DFT results

We ran PBEsol on K2NaGaCl6 (potassium sodium gallium chloride) (Fm-3m) (remark: doubtful) and found that its mean distance from the Na site to its 6 nearest neighbours is 2.667 Å.